[HSE06 hybrid DFT] calcium monophosphide (CaP) (P6̄2m, #189): theoretical least direct gap = 1.74 eV
[Boltzmann equation in PET-OMAD (on a structure that the potential relaxed and DFT didn't)] GaScSeS₂ (Pmn2₁, #31), temperature: 300: mean lattice thermal conductivity at 300 K by the Boltzmann equation in a learned potential = 5.60 W/(m K), lattice thermal conductivity in its worst direction at 300 K by the Boltzmann equation in a learned potential = 2.60 W/(m K), ratio of the best direction's lattice thermal conductivity to the worst's at 300 K by the Boltzmann equation in a learned potential = 3.45, mean lattice thermal conductivity with one isotope of each element at 300 K by the Boltzmann equation in a learned potential = 5.70 W/(m K), free path beyond which half of the heat is carried at 300 K by the Boltzmann equation in a learned potential = 35.0 nm
[r²SCAN+rVV10] In₃AsSe₂Br₂ (Imm2, #44): energy of formation = -0.68 eV/atom
[r²SCAN+rVV10] Cs2ZrSnTe4 (Ama2): volume = 40.5 Å³/atom
[r2SCAN meta-GGA] AlTi₃H (Pm3̄m, #221): energy of formation = -0.41 eV/atom
[DFT (PBEsol)] SnIn₃CuPt (Pmm2, #25): net moment = 0.00 μB/atom
[optB86b-vdW] AlInO₃ (R3m, #160): volume = 11.1 Å³/atom
[r²SCAN+rVV10] VNa₅S₄Cl₂ (Amm2, #38) (remark: without LO-TO splitting): top optical phonon = 485 cm-1
[an optimally tuned hybrid with spin-orbit coupling] As₄Te₃S₃ (P2₁, #4): theoretical band gap = 1.84 eV
[Boltzmann equation in PET-MAD, on a structure that the potential relaxed and DFT didn't] spinel mercury thioindate, temperature: 300: share of the lattice thermal conductivity that is tunnelling between modes at 300 K by the Boltzmann equation in a learned potential = 22 %, share of the heat-carrying phonons' scattering that is by four-phonon collisions at 300 K by the Boltzmann equation in a learned potential = 9 %, free path beyond which half of the heat is carried at 300 K by the Boltzmann equation in a learned potential = 4.2 nm
[Boltzmann equation in r²SCAN] Mg2VN3 (Pna21), temperature: 300, grain: 20: mean lattice thermal conductivity at 300 K by the Boltzmann equation in r2SCAN = 36.14 W/(m K), lattice thermal conductivity in its worst direction at 300 K by the Boltzmann equation in r2SCAN = 34.33 W/(m K), ratio of the best direction's lattice thermal conductivity to the worst's at 300 K by the Boltzmann equation in r2SCAN = 1.08, mean width of the phonons, as a share of their frequency, at 300 K by the Boltzmann equation in r2SCAN = 0.6 %, share of the lattice thermal conductivity that is tunnelling between modes at 300 K by the Boltzmann equation in r2SCAN = 1 %, lattice thermal conductivity in r2SCAN at 300 K in grains of 20 nm = 8.7 W/(m K)
[r²SCAN, averaged at 300 K] Zn4P2Se (I-4m2): mean hole mass = 0.36 mₑ